Computed values

formula	space group	case	method	remark	result
Cu	Fm-3m	freestanding nanowire (growth direction [100], diameter 0.61 nm), 9 atoms/cell, 300 K, I ∥ wire axis	PBEsol on rescaled r2SCAN geometries	not checked against measurements	ballistic conductance G with a rigid -0.2 eV shift of the Fermi level 3.16 G₀; ballistic conductance G with a rigid -0.1 eV shift of the Fermi level 4.61 G₀; ballistic conductance G with a rigid +0.1 eV shift of the Fermi level 5.98 G₀; ballistic conductance G with a rigid +0.2 eV shift of the Fermi level 6.01 G₀
WSi2	I4/mmm	freestanding nanowire (growth direction [001], diameter 1.03 nm), longitudinal transport at 300 K, one 48-atom W16Si32 unit per period	r2SCAN meta-GGA	not checked against measurements	ballistic conductance G with a rigid -0.2 eV shift of the Fermi level 10.3 G₀; ballistic conductance G with a rigid -0.1 eV shift of the Fermi level 8.06 G₀; ballistic conductance G with a rigid +0.1 eV shift of the Fermi level 5.21 G₀; ballistic conductance G with a rigid +0.2 eV shift of the Fermi level 5.94 G₀
MoP	P-6m2	freestanding nanowire (growth direction [0001], diameter 0.76 nm), longitudinal transport at 300 K, one 10-atom Mo5P5 unit per period	RPBE on rescaled r2SCAN geometries	not checked against measurements; functionals differ widely on its moments	ballistic conductance 3.51 G₀; ballistic conductance per unit area 0.593 ×10¹⁵ S/m²; ballistic conductance per area normalized to the bulk value 0.805; electrical conductivity normalized to the bulk value for the same constant relaxation time 0.551; majority-spin fraction of the ballistic conductance 54 %
Al	Fm-3m	freestanding nanowire (growth direction [110], diameter 0.66 nm), 6 atoms/cell, 300 K, I ∥ wire axis	r2SCAN meta-GGA	not checked against measurements	ballistic conductance G with a rigid -0.2 eV shift of the Fermi level 6.51 G₀; ballistic conductance G with a rigid -0.1 eV shift of the Fermi level 8.94 G₀; ballistic conductance G with a rigid +0.1 eV shift of the Fermi level 9.89 G₀; ballistic conductance G with a rigid +0.2 eV shift of the Fermi level 8.58 G₀
W	Im-3m	freestanding nanowire (growth direction [111], diameter 0.47 nm), 3 atoms/cell, 300 K, I ∥ wire axis	r2SCAN meta-GGA	not checked against measurements; magnetic here, unlike the bulk, perhaps spuriously; functionals differ widely on its moments; another spin state competes	ballistic conductance 4.65 G₀; ballistic conductance per unit area 2.06 ×10¹⁵ S/m²; ballistic conductance per area normalized to the bulk value 2.48; electrical conductivity normalized to the bulk value for the same constant relaxation time 2.01; majority-spin fraction of the ballistic conductance 64 %
NbSi2	P6222	freestanding nanowire (growth direction [0001], diameter 0.65 nm), longitudinal transport at 300 K, one 15-atom Nb5Si10 unit per period	r2SCAN meta-GGA	not checked against measurements; partly reconstructed from the ideal cut	ballistic conductance 2.48 G₀; ballistic conductance per unit area 0.576 ×10¹⁵ S/m²; ballistic conductance per area normalized to the bulk value 1.70; electrical conductivity normalized to the bulk value for the same constant relaxation time 1.39
TiN	Fm-3m	freestanding nanowire (growth direction [100], diameter 0.48 nm), longitudinal transport at 300 K, one 8-atom Ti4N4 unit per period	r2SCAN meta-GGA	not checked against measurements	ballistic conductance 3.00 G₀; ballistic conductance per unit area 1.30 ×10¹⁵ S/m²; ballistic conductance per area normalized to the bulk value 1.15; electrical conductivity normalized to the bulk value for the same constant relaxation time 0.999
Ta	Im-3m	freestanding nanowire (growth direction [111], diameter 0.75 nm), 7 atoms/cell, 300 K, I ∥ wire axis	r2SCAN meta-GGA	not checked against measurements; magnetic here, unlike the bulk, perhaps spuriously; functionals differ widely on its moments	ballistic conductance 5.61 G₀; ballistic conductance per unit area 0.983 ×10¹⁵ S/m²; ballistic conductance per area normalized to the bulk value 0.576; electrical conductivity normalized to the bulk value for the same constant relaxation time 0.477; ballistic conductance fraction max(G↑, G↓)/(G↑ + G↓) 50 %
IrAl	Pm-3m	freestanding nanowire (growth direction [110], diameter 0.49 nm), longitudinal transport at 300 K, one 6-atom Al3Ir3 unit per period	RPBE on rescaled r2SCAN geometries	not checked against measurements; functionals differ widely on its moments; its moments gain little, and may vanish with more k-points; gapped, so only thermal carriers conduct and the value is very unsure	ballistic conductance 1.69 G₀; ballistic conductance per unit area 0.671 ×10¹⁵ S/m²; ballistic conductance per area normalized to the bulk value 2.09; electrical conductivity normalized to the bulk value for the same constant relaxation time 0.983
Os	P63/mmc	freestanding nanowire (growth direction [2-1-10], diameter 0.81 nm), 10 atoms/cell, 300 K, I ∥ wire axis	PBEsol + non-self-consistent spin-orbit coupling on rescaled r2SCAN geometries	not checked against measurements; functionals differ widely on its moments; its moments gain little, and may vanish with more k-points	ballistic conductance 8.46 G₀; ballistic conductance per unit area 1.29 ×10¹⁵ S/m²; ballistic conductance per area normalized to the bulk value 1.14; electrical conductivity normalized to the bulk value for the same constant relaxation time 0.608
Al3Ti	I4/mmm	freestanding nanowire (growth direction [110], diameter 0.61 nm), D022 structure, 10 atoms per repeat, as Al7Ti3, 300 K, current along the wire	r2SCAN meta-GGA	not checked against measurements; magnetic here, unlike the bulk, perhaps spuriously; very sensitive to the Fermi level	ballistic conductance 1.35 G₀; ballistic conductance per unit area 0.362 ×10¹⁵ S/m²; ballistic conductance per area normalized to the bulk value 0.733; electrical conductivity normalized to the bulk value for the same constant relaxation time 0.447; majority-spin fraction of the ballistic conductance 59 %
Co	Fm-3m	freestanding nanowire (growth direction [100], diameter 0.59 nm), 9 atoms/cell, 300 K, I ∥ wire axis	r2SCAN on rescaled PBEsol geometries	not checked against measurements; another spin state competes	ballistic conductance G with a rigid -0.2 eV shift of the Fermi level 4.80 G₀; ballistic conductance G with a rigid -0.1 eV shift of the Fermi level 4.84 G₀; ballistic conductance G with a rigid +0.1 eV shift of the Fermi level 4.78 G₀; ballistic conductance G with a rigid +0.2 eV shift of the Fermi level 5.41 G₀
CoSi	P213	freestanding nanowire (growth direction [111], diameter 0.42 nm), longitudinal transport at 300 K, one 10-atom Co5Si5 unit per period	PBEsol on rescaled r2SCAN geometries	not checked against measurements; partly reconstructed from the ideal cut; a lower magnetic state may have been missed	ballistic conductance 1.38 G₀; ballistic conductance per unit area 0.772 ×10¹⁵ S/m²; ballistic conductance per area normalized to the bulk value 9.91; electrical conductivity normalized to the bulk value for the same constant relaxation time 15.2; majority-spin fraction of the ballistic conductance 60 %
Rh	Fm-3m	freestanding nanowire (growth direction [100], diameter 0.98 nm), 21 atoms/cell, 300 K, I ∥ wire axis	RPBE on rescaled r2SCAN geometries	not checked against measurements; functionals differ widely on its moments	ballistic conductance G with a rigid -0.2 eV shift of the Fermi level 10.6 G₀; ballistic conductance G with a rigid -0.1 eV shift of the Fermi level 11.1 G₀; ballistic conductance G with a rigid +0.1 eV shift of the Fermi level 10.1 G₀; ballistic conductance G with a rigid +0.2 eV shift of the Fermi level 12.1 G₀
Mo	Im-3m	freestanding nanowire (growth direction [100], diameter 0.44 nm), 3 atoms/cell, 300 K, I ∥ wire axis	PBEsol + non-self-consistent spin-orbit coupling on rescaled r2SCAN geometries	not checked against measurements; partly reconstructed from the ideal cut; run without spin, though it may be magnetic	ballistic conductance G with a rigid -0.2 eV shift of the Fermi level 1.02 G₀; ballistic conductance G with a rigid -0.1 eV shift of the Fermi level 1.47 G₀; ballistic conductance G with a rigid +0.1 eV shift of the Fermi level 1.30 G₀; ballistic conductance G with a rigid +0.2 eV shift of the Fermi level 1.77 G₀
PtSi	Pnma	freestanding nanowire (growth direction [001], diameter 0.44 nm), longitudinal transport at 300 K, one 6-atom Pt3Si3 unit per period	r2SCAN meta-GGA	not checked against measurements; partly reconstructed from the ideal cut; gapped, so only thermal carriers conduct and the value is very unsure	ballistic conductance 0.0001 G₀; ballistic conductance per unit area 0.000 ×10¹⁵ S/m²; ballistic conductance per area normalized to the bulk value 0.0001; electrical conductivity normalized to the bulk value for the same constant relaxation time 0.000
Ag	Fm-3m	freestanding nanowire (growth direction [100], diameter 0.46 nm), 4 atoms/cell, 300 K, I ∥ wire axis	r2SCAN meta-GGA	not checked against measurements	ballistic conductance 3.00 G₀; ballistic conductance per unit area 1.38 ×10¹⁵ S/m²; ballistic conductance per area normalized to the bulk value 1.61; electrical conductivity normalized to the bulk value for the same constant relaxation time 1.07
Ni2Si	Pnma	freestanding nanowire (growth direction [010], diameter 0.47 nm), longitudinal transport at 300 K, one 6-atom Ni4Si2 unit per period	r2SCAN meta-GGA	not checked against measurements	ballistic conductance G with a rigid -0.2 eV shift of the Fermi level 3.91 G₀; ballistic conductance G with a rigid -0.1 eV shift of the Fermi level 4.00 G₀; ballistic conductance G with a rigid +0.1 eV shift of the Fermi level 4.00 G₀; ballistic conductance G with a rigid +0.2 eV shift of the Fermi level 4.02 G₀
WC	P-6m2	freestanding nanowire (growth direction [0001], diameter 1.06 nm), longitudinal transport at 300 K, one 24-atom W12C12 unit per period	PBEsol + non-self-consistent spin-orbit coupling on rescaled r2SCAN geometries	not checked against measurements; functionals differ widely on its moments	ballistic conductance 9.85 G₀; ballistic conductance per unit area 0.872 ×10¹⁵ S/m²; ballistic conductance per area normalized to the bulk value 3.65; electrical conductivity normalized to the bulk value for the same constant relaxation time 2.54
TaP	I41md	freestanding nanowire (growth direction [110], diameter 0.77 nm), longitudinal transport at 300 K, one 14-atom Ta7P7 unit per period	PBEsol on rescaled r2SCAN geometries	not checked against measurements; partly reconstructed from the ideal cut	ballistic conductance G with a rigid -0.2 eV shift of the Fermi level 2.21 G₀; ballistic conductance G with a rigid -0.1 eV shift of the Fermi level 2.82 G₀; ballistic conductance G with a rigid +0.1 eV shift of the Fermi level 2.01 G₀; ballistic conductance G with a rigid +0.2 eV shift of the Fermi level 2.09 G₀
Mo3Al	Pm-3n	freestanding nanowire (growth direction [100], diameter 0.79 nm), longitudinal transport at 300 K, one 16-atom Al4Mo12 unit per period	PBEsol on rescaled r2SCAN geometries	not checked against measurements	ballistic conductance G with a rigid -0.2 eV shift of the Fermi level 5.27 G₀; ballistic conductance G with a rigid -0.1 eV shift of the Fermi level 6.41 G₀; ballistic conductance G with a rigid +0.1 eV shift of the Fermi level 7.06 G₀; ballistic conductance G with a rigid +0.2 eV shift of the Fermi level 6.60 G₀
Ir	Fm-3m	freestanding nanowire (growth direction [110], diameter 0.97 nm), 14 atoms/cell, 300 K, I ∥ wire axis	RPBE on rescaled r2SCAN geometries	not checked against measurements; functionals differ widely on its moments	ballistic conductance 17.7 G₀; ballistic conductance per unit area 1.84 ×10¹⁵ S/m²; ballistic conductance per area normalized to the bulk value 0.922; electrical conductivity normalized to the bulk value for the same constant relaxation time 0.598; majority-spin fraction of the ballistic conductance 53 %
NbP	I41md	freestanding nanowire (growth direction [110], diameter 0.42 nm), longitudinal transport at 300 K, one 4-atom Nb2P2 unit per period	RPBE on rescaled r2SCAN geometries	not checked against measurements; the relaxation wasn't fully converged	ballistic conductance G with a rigid -0.2 eV shift of the Fermi level 1.49 G₀; ballistic conductance G with a rigid -0.1 eV shift of the Fermi level 1.50 G₀; ballistic conductance G with a rigid +0.1 eV shift of the Fermi level 2.12 G₀; ballistic conductance G with a rigid +0.2 eV shift of the Fermi level 2.13 G₀
Pd2Si	P-62m	freestanding nanowire (growth direction [0001], diameter 0.45 nm), longitudinal transport at 300 K, one 4-atom Pd2Si2 unit per period	r2SCAN meta-GGA	not checked against measurements; partly reconstructed from the ideal cut; gapped, so only thermal carriers conduct and the value is very unsure; another spin state competes	ballistic conductance 0.0004 G₀; ballistic conductance per unit area 0.0002 ×10¹⁵ S/m²; ballistic conductance per area normalized to the bulk value 0.0004; electrical conductivity normalized to the bulk value for the same constant relaxation time 0.0001